DFT results

hybrid DFT (HSE06) gives interstitial-type O defect near the boundary of non-crystalline HfO₂ on non-crystalline In₃GaZn₂O₈ (in a-In₃GaZn₂O₈, 4.3 Å from interface 2, bonded to 2 In + 2 Zn for q = +2 and 3 In + 1 Zn for q = -2) (remark: one site in one model; this method missed its lab check) an isotropic part of the 17O hyperfine tensor at the atom with the largest spin, charge state -1 of -35.3 MHz.
harmonic transition-state theory on RPBE//rev-vdW-DF2 predicts that SiF₂(CH₃)₂(ads) → SiF₂CH₃(ads) + CH₃(ads) on Pt(111) has a log10 of the reverse rate coefficient in s⁻¹ per surface site at 300 °C, for unit coverages of the reacting species of -7.4 and a log10 of the reactive sticking probability at 300 °C of -21.2.